Simulation summary

formula	symmetry	theory	result
Ir₄PtAl₅	P4/mmm, no. 123	r²SCAN	Ir 5d PDOS at E_F (states/eV/Ir atom) 0.18; Pt 5d PDOS at E_F (states/eV/Pt atom) 0.21; Al 3p PDOS at E_F (states/eV/Al atom) 0.086
Sr2Pd6P	C2/m	r²SCAN	Sr 4d PDOS at E_F (states/eV/Sr atom) 0.28; Pd 4d PDOS at E_F (states/eV/Pd atom) 0.31; P 3p PDOS at E_F (states/eV/P atom) 0.79
Zr₃InN	C2/m, no. 12	r²SCAN	Zr 4d PDOS at E_F (states/eV/Zr atom) 0.48; In 5s PDOS at E_F (states/eV/In atom) 0.030; In 5p PDOS at E_F (states/eV/In atom) 0.23; N 2p PDOS at E_F (states/eV/N atom) 0.035
Pt12AuSb3	P4/mmm	r²SCAN	Pt 5d PDOS at E_F (states/eV/Pt atom) 0.46; Au 5d PDOS at E_F (states/eV/Au atom) 0.12; Sb 5s PDOS at E_F (states/eV/Sb atom) 0.023; Sb 5p PDOS at E_F (states/eV/Sb atom) 0.13
LiPuZrS₄	Imma, no. 74	r²SCAN	Pu 6d PDOS at E_F (states/eV/Pu atom) 0.006; Pu 5f PDOS at E_F (states/eV/Pu atom) 0.27; Zr 4d PDOS at E_F (states/eV/Zr atom) 0.019; S 3p PDOS at E_F (states/eV/S atom) 0.003
Ca₂Zr₂BiSb	P4mm, no. 99	r2SCAN+rVV10	Ca 3d PDOS at E_F (states/eV/Ca atom) 0.063; Zr 4d PDOS at E_F (states/eV/Zr atom) 0.65; Bi 6s PDOS at E_F (states/eV/Bi atom) 0.002; Bi 6p PDOS at E_F (states/eV/Bi atom) 0.025; Sb 5s PDOS at E_F (states/eV/Sb atom) 0.002; Sb 5p PDOS at E_F (states/eV/Sb atom) 0.027
Mg3IrSi3	C2/m	r²SCAN	Ir 5d PDOS at E_F (states/eV/Ir atom) 0.38; Si 3p PDOS at E_F (states/eV/Si atom) 0.33
Y₄ZnAl₁₂	Im-3m, no. 229	r²SCAN	Y 4d PDOS at E_F (states/eV/Y atom) 0.55; Zn 3d PDOS at E_F (states/eV/Zn atom) 0.024; Al 3p PDOS at E_F (states/eV/Al atom) 0.24
La₇Pd₅In₆Ge₃	P-6, no. 174	r²SCAN	Ge 4p PDOS at E_F (states/eV/Ge atom) 0.21
DyNiP	P6₃/mmc, no. 194	r²SCAN	Dy 5d PDOS at E_F (states/eV/Dy atom) 0.67; Ni 3d PDOS at E_F (states/eV/Ni atom) 0.35; P 3p PDOS at E_F (states/eV/P atom) 0.17
Ba₉In₃N₂	P-3m1, no. 164	r²SCAN	Ba 5d PDOS at E_F (states/eV/Ba atom) 0.59; In 5s PDOS at E_F (states/eV/In atom) 0.016; In 5p PDOS at E_F (states/eV/In atom) 1.15; N 2p PDOS at E_F (states/eV/N atom) 0.24
Nb6RhAl	Pm-3	r²SCAN	Nb 4d PDOS at E_F (states/eV/Nb atom) 1.03; Rh 4d PDOS at E_F (states/eV/Rh atom) 0.47; Al 3p PDOS at E_F (states/eV/Al atom) 0.19